Crystal, Space group, Case, Functional, Remark, Result
Al substituting for Ru at the Σ5 (210)[001] symmetric tilt grain boundary in CsCl-type RuAl, -, "substituting on the most compressed Ru site, one antisite atom per 1.19 nm²", DFT (r2SCAN), not checked against measurements, "solute binding energy relative to a substitutional site in bulk RuAl, negative if bound 0.45 eV"
amorphous indium gallium zinc oxide with an atomic ratio of In:Ga:Zn = 1:2:1, -, "Zn atom (bonded to 4 O; 3.40 Å from the defect) at an O vacancy (charge 0; the missing O was bonded to 1 In, 1 Ga and 1 Zn; nearest metals Ga at 1.6 Å, Zn at 1.8 Å, In at 2.0 Å, Zn at 3.4 Å and Ga at 3.5 Å)", DFT (r2SCAN), not checked against measurements; a learned potential made the glass; with the core hole its sign may differ, initial-state Zn 1s core-level binding energy shift relative to the Zn average in the defect-free film 0.03 eV; defect-induced initial-state shift in the Zn 1s binding energy of the same atom 0.03 eV
clean Ir(111), -, "N atom (in C2H6N; bonded to 2 C, and to Ir of the surface) of reacted ZrCp(NMe2)3 (split into C9H17N2Zr (on Ir) and C2H6N (on Ir)), coverage 0.98 × 10¹⁴ cm⁻²", r²SCAN ΔSCF on r²SCAN+rVV10 geometries, "its lab check passed, but had no case like this; other products may be lower", N 1s core-level binding energy relative to E_F (calibrated against one experimental peak) 397.52 eV
α-PbO2-type TiO2 co-doped with 1 Y on Ti sites and 1 F on O sites in 8 formula units, -, "most favorable arrangement found, P1 symmetry, no external stress", HSE06 on r²SCAN+rVV10 geometries, not checked against measurements; the α-PbO2-type cell is partly reconstructed; the α-PbO2-type cell's phonons weren't tested, computed band gap 4.29 eV
monoclinic HfO2, P21/c, "Sr on Hf's site, net spin 1 μB at charge +1 and 0 μB at charge 0, in a metastable form at charge 0", DD-r²SCAN, "the host also self-traps holes; from an extrapolated curve; such barriers missed their lab check, and real ones can be far lower", "classical hole trapping barrier from configuration-coordinate potential energy curves, defect charge 0 before capture 0.01 eV; Marcus activation energy for hole capture by the defect in charge state 0 0.01 eV"
HfO2 (polar orthorhombic Pca2₁) doped with Sr on 6.25% of the cation sublattice and charge-balanced by vacancies on 3.12% of O sites, -, "(111)-oriented film at +2% biaxial strain, single Hf30Sr2O62 special quasirandom structure", r²SCAN+rVV10, not checked against measurements; the polar phase is strongly distorted, "mean strain-clamped static permittivity, electronic plus ionic 26.3; out-of-plane static relative permittivity of the film, strain-clamped 26.1; one third of the trace of the optical dielectric tensor 4.60; ε_11^S (static, a = long axis) 21.2; κ along b (static, fixed strain) 25.6; ε_c at fixed strain (static, polar axis) 32.2"
α-quartz silica, -, "vanadium dopant on a Si site, charge 0, spin 1/2, about C2 symmetry, nucleus: Si with 4 O at 1.61 to 1.62 Å, 3.14 Å from the atom with the most spin, mean of 2 alike", PBEsol on HSE06 geometries, the isotropic part lacks core polarization, ²⁹Si Fermi contact term -20.4 MHz; axial spin-dipolar term b of the ²⁹Si A-tensor (A∥ = a_iso + 2b) -1.44 MHz
wurtzite ZnO, P63mc, "vacancy of Zn, charge -1, spin 1/2, about Cs symmetry, nucleus: Zn with 4 O at 1.94 to 2.00 Å, 2.0 Å from the atom with the most spin, mean of 2 alike", PBEsol on HSE06 geometries, the isotropic part lacks core polarization, isotropic part of the zinc-67 hyperfine coupling -13.0 MHz; Zn-67 anisotropic HFCC A_dip (A∥ = A_iso + 2A_dip) -1.78 MHz
"Si at the Rh/SiO2 coincidence phase boundary, (111) plane of Rh against the O-terminated (0001) plane of α-quartz SiO2", -, "one solute per 0.81 nm² of interface, lattice-matched at 13:4 surface cells with a 13.9° twist, mismatch strain of -1.5% and -1.5% taken up by SiO2", DFT (PBEsol), "not checked against measurements; an idealized interface, with no sites tried inside the SiO2; a lower, rearranged form isn't counted", "lowest segregation energy, referenced to a substitutional site in bulk Rh (negative values favour segregation) -1.19 eV"
reaction Al(NCO)2(g) → Al(NCO)(g) + NCO(g), -, -, CCSD(T)//ωB97X-D3(BJ), not checked against measurements, bond cleavage energy at 0 K 3.21 eV
gaseous SiH(NEt2), -, name: (diethylamido)hydridosilicon, r²SCAN-D4//ωB97X-D3(BJ), not checked against measurements, vertical ionisation energy (VIE) 8.00 eV; adiabatic ionization energy 7.53 eV
cubic cobalt aluminide (CoAl), Pm-3m, "free-standing wire, 0.84 nm across and running along [111],, 24-atom Al12Co12 repeat unit", DFT (PBEsol), this method missed its lab check on elements' work functions, Φ 4.66 eV
the reaction Zn(Me-amd)* → Zn* + Me-amd* on Ni(111), -, "Me-amd: N,N'-dimethylacetamidinate", rev-vdW-DF2, this method puts whole depositions too far uphill, ΔE_r (each adsorbed species calculated separately) -0.40 eV
"surface reaction SiBr3CH3_ads → SiBr3_ads + CH3_ads on C54 TiSi2(111), Si termination", -, -, harmonic transition-state theory on r²SCAN+rVV10//rev-vdW-DF2, the same calculation in rev-vdW-DF2 missed its lab check on barriers, "log10(k_1/s⁻¹), forward step, T = 200 °C -9.6; log10(k_1/s⁻¹), forward step, T = 300 °C -5.5; log10(k_1/s⁻¹), forward step, T = 400 °C -2.7; log10 of the reverse rate constant in s⁻¹ at 300 °C, per site at unit coverages -8.1; log10 of the reactive sticking probability at 300 °C -18.7"
"freestanding (001)-oriented film of θ-phase Al2O3 (C2/m, 6 cation layers thick)", -, "indexing cell 11.8 × 2.9 × 5.6 Å, surface cell 2×1, HF coverage per face: 3 per 34 Å²", PBEsol on r²SCAN+rVV10 geometries, not checked against measurements; some molecules are loosely bound and turn easily; sensitive to the arrangement of H, vacuum-level difference ΔE_vac between the two sides (absolute value) 0.01 eV
"polar orthorhombic (Pca21) ZrO2 with Gd on 6.25% of the cation sites, Ge on 3.12% of the cation sites and compensating vacancies on 1.56% of the O sites", -, "stress-free, one quasi-random Zr29Gd2GeO63 cell, single domain, axis 1 the long one and 3 along the polarization as counted from fluorite", DFT (r2SCAN), not checked against measurements, elastic stiffness C11 306 GPa; elastic stiffness C22 373 GPa; elastic stiffness C33 377 GPa; elastic stiffness C23 128 GPa; elastic stiffness C13 104 GPa; elastic stiffness C12 126 GPa
otherwise H-covered Ge(110), -, "band of the Si-H stretch of SiH2 bonded to C and Ge (2 modes per cell) at the reacting site after the step SiH3CH3(g) → SiH2CH3* + H* (at two bonded surface atoms (bare Ge and bare Ge)), 1.4 nm² cell", rev-vdW-DF2, the product may have lower forms, intensity-weighted band centre (harmonic) 2122 cm^-1
"two H at a single O vacancy site in amorphous In Ga Zn oxide with In, Ga and Zn in the atomic ratio 2:1:3", -, -, DFT (r2SCAN), a learned potential made the glass; not checked against measurements; the RPA puts such levels lower in energy, "site-to-site variation (standard deviation) of the +2/0 defect level 0.18 eV; standard deviation over sites of the transition level ε(+2/0), including any exothermic hop at each charge 0.19 eV"
monoclinic P21/c HfO2 doped with 6.25% Ti on the cation sites, -, "in-plane lattice fixed to the polar phase's (001) plane at -3% biaxial strain, most stable orientation of this phase, one Hf30Ti2O64 special quasirandom structure", r²SCAN+rVV10, not checked against measurements, smallest pseudocubic lattice constant 4.849 Å; intermediate pseudocubic lattice parameter 5.065 Å; longest pseudocubic axis 5.362 Å
the gas-phase dissociation SnMe(NMe2) → Sn(NMe2) + CH3, -, -, PBE0-D3(BJ)//ωB97X-D3(BJ), not checked against measurements, bond cleavage energy at 0 K 2.38 eV
gallium antimonide (GaSb), -, "H dopant on a Sb site, charge state -2, H relaxed off-center, resembling an interstitial–vacancy pair", DFT (PBEsol), "from a small supercell, whose images affect the defect strongly", distance r(H–Ga) to the nearest Ga (counting atoms neighbouring H or its initial position) 1.70 Å; distance r(H–Ga) to the 2nd nearest of the Ga atoms adjacent to H or to its site before relaxation 1.75 Å; H–Sb distance for the 2 nearest Sb atoms among the neighbors of H and of its initial site 3.37 Å; distance r(H–Ga) to the 3rd–4th nearest Ga (counting atoms neighbouring H or its initial position) 3.44 Å
SiO2/Si(001) interface (model 2), -, "Si dangling bond (backed by three Si, a centre of the Pb family) near the interface, 1.2 Å into the Si from interface 2, total charge 0, reaction: Si-H + H′2 → Si-H′ + HH′", r²SCAN + harmonic transition-state theory, one path at one site in one model; the reactants have a lower arrangement; only H's modes are counted; no tunnelling; the same calculation in HSE06 missed its lab check, hydrogen-to-deuterium isotope effect on the forward reaction rate at 125 °C 2.9; hydrogen-to-deuterium isotope effect on the forward reaction rate at 400 °C 2.3
the gas-phase reaction HfF4 → HfF3 + F, -, -, CCSD(T)//PBE0-D3(BJ), not checked against measurements, Δ_rH(298 K) 674.3 kJ mol⁻¹
amorphous In-Ga-Zn oxide (In:Ga:Zn = 1:1:2), -, "36 Zn atoms, defect-free, quenched sample 3", r²SCAN with semicore states, such values missed their lab check; a learned potential made the glass, absolute zinc-67 quadrupolar coupling C_Q averaged over all zinc atoms 20.7 MHz; average absolute nuclear quadrupole coupling constant (C_Q) of ⁶⁷Zn for the 28 sites with 4-fold oxygen coordination 21.2 MHz; average absolute nuclear quadrupole coupling constant (C_Q) of ⁶⁷Zn for the 7 sites with 5-fold oxygen coordination 20.8 MHz
CHCHO on the (110) surface of molybdenum, -, -, optB88-vdW//rev-vdW-DF2, the same calculation in rev-vdW-DF2 missed its lab check, "reaction energy to form it from the gases CH4, H2O and H2 0.86 eV"
gas-phase dissociation SiCl2(thf)⁺ → SiCl2 + THF⁺, -, thf: tetrahydrofuran, ωB97M-V//ωB97X-D3(BJ), not checked against measurements, dissociation energy at 0 K 2.53 eV
single H atom trapped in an O vacancy in low-density amorphous InGaZnO4 (5.24 g cm⁻³), -, site-averaged (4 sites) with 2 Ga + 1 Zn in the surrounding shell, hybrid DFT (HSE06), a learned potential made the glass; not checked against measurements, "lowest E_m for one H jump from metal to metal, charge +1 1.33 eV"
a-Ga2O3, -, "O atom (neighbours Ga at 1.87 Å (which has 3 O), Ga at 1.88 Å (4 O), Ga at 1.89 Å (4 O); 3.4 Å from the defect) at an O vacancy holding one H (charge 0; as H on metal; the missing O was bonded to 3 Ga; nearest metals Ga at 1.7 Å, Ga at 1.9 Å, Ga at 2.5 Å, Ga at 3.3 Å and Ga at 3.3 Å)", HSE06 on r²SCAN geometries, a learned potential made the glass; this form is never the stable one in HSE06, s-orbital spin population in the atom's PAW sphere 0.010 electrons; α minus β p-electron population in the atom's PAW sphere 0.050 electrons
hydrogen-terminated silicon (100)-(2×1) with one hydrogen atom at each end of every dimer, -, "band of the rock of CH3 bonded to N (the 2nd highest in wavenumber of 3 such; 2 modes per cell) at the reacting site after the step Si-H* + HfCp(NMe2)3 → Si-Hf(C5H5)(NMe2)2* + HNMe2, cell covering 1.2 square nanometres", DFT (PBEsol), not checked against measurements; the product may have lower forms, per-cell infrared absorption intensity for light polarized normal to the surface 2.3 km/mol
gaseous SnF2⁻, -, "doublet, anion of: tin difluoride", ωB97X-D3(BJ), -, net Hirshfeld charge on the Sn atom -0.17 e; Hirshfeld charge q(F) per atom -0.42 e; net Hirshfeld spin population at the Sn site 0.92; Hirshfeld spin density on each fluorine atom 0.04
adlayer of Cp on N-terminated ε-TaN(10-11), -, 1.96 nm² of surface per periodic cell, rev-vdW-DF2, -, WF at 3.6 per nm² 3.06 eV; average Bader charge per adsorbate at a coverage of 3.6 nm⁻² -0.54 e
Cu_Si substitutional defect at the (011) twin boundary in MnP-type NiSi, -, "replacing silicon 0.9 Å from the grain-boundary plane, one solute atom for every 0.66 nm²", DFT (r2SCAN), not checked against measurements, "solute binding energy relative to a substitutional site in bulk NiSi, negative if bound 0.12 eV"